Calculated properties

| Crystal | Space group | System | Functional | CIELAB b* | CIELAB chroma C*_ab | Solar absorptivity of a planar surface [%] | T_vis (daylight, 10 nm thick film) [%] | Width of the hyperbolic energy window [eV] | Difference in reflectivity between polarization directions at a wavelength of 633 nm [points] |
|---|---|---|---|---|---|---|---|---|---|
| GaHf2Sb3 | P-4m2 | wavelength: 633, thickness: 10 | r2SCAN+rVV10 | -5 | 6 | 50 | 28 | 0.00 | 4 |